PBE+D3(BJ) predicts that Mo1 Nb1 S4 in P-6m2 has a softest optical mode frequency at q = 0 (negative if unstable) of 29.86 1/cm.

PBE predicts that germanium monosulfide in R3m (-0.75% biaxial strain in the (0001) plane) has a strain energy per atom of 0.704 meV per atom and an avg. in-plane stress (+ = tension) of -0.718 GPa.

PBEsol gives HfTi3O8 in Cm (-1.2% biaxial strain in the (010) plane) (remark: doubtful) an electron effective mass m* of 2.69 m0.

PBE gives barium titanium oxide in Pm (+0.5% biaxial strain in the (001) plane) a computed direct gap Eg,dir of 2.643 eV. Experimentally, unstrained BaTiO3 (tetragonal, P4mm) has a smallest direct gap of 3.05 eV (single crystal, 298 K, from k^2 extrapolation, optical absorption edge).